formula	space group	functional	resistivity × MFP, worst axis [×10⁻¹⁶ Ω m²]
MgCoAl4	Pmma	DFT-r2SCAN	33.1